1. Cs2VF4 (I4/mmm, tetragonal), (001) facet, 21.9 Å slab: r2SCAN+D3(BJ)-ATM (remark: not the ground state) largest spin moment on one atom 2.417 μB
2. germanium disulfide (P4_2/nmc, tetragonal), Bi(S), 1 out of 16: rVV10 substitution energy 1.3 eV
3. Hg6SSe2Te3 (P1, triclinic), I(Te) (site 1 of 3), 1 out of 9: r²SCAN substitution energy -0.1 eV
4. Y3Bi2S (P-3m1, trigonal), (10-10) facet, 14.6 Å slab: r²SCAN surface energy 1.2 J/m²
5. MgLa14Bi (P4/mmm, tetragonal), V(La)⁰ (site 5 of 5), supercell size: 32 atoms, reference: pure elements: GGA-PBEsol formation energy 1.4 eV
6. Zr3Pd4Sb4 (P1, triclinic), V(Sb)⁰ (site 3 of 4), 33-atom simulation cell: GGA-PBEsol density of states within about 0.4 eV of the Fermi level 0.442 states/eV per atom
7. Ga3PSb2 (R3, rhombohedral), V(Sb)⁰ (site 2 of 2), supercell size: 24 atoms, reference: pure elements: SCAN+rVV10 (remark: doubtful: it includes the strain energy of another functional's geometry) formation energy 2.1 eV
8. BaIrIn2 (Cmcm, orthorhombic), (001) facet, 4.0 Å slab: r2SCAN+SOC computed band gap 0.0 eV